crystal  space group  theory  remark  highest optical phonon frequency at Γ [1/cm]
YAlN2  I41/amd, No. 141  MACE-MPA-0+D3(BJ) (machine-learned potential)  without LO-TO splitting  635